At the DFT (r2SCAN) level, a Ga atom (bonded to 4 O at 1.80 to 1.91 Å) in gallium zinc oxide (amorphous, 1 Ga per 2 Zn) (pristine structure from quench run 6) (remark: such values missed their lab check; a learned potential made the glass; the sign means little, as η is near 1) shows a nuclear quadrupole coupling constant C_Q of ⁷¹Ga of -16.0 MHz and a quadrupolar asymmetry parameter ηQ of 0.92.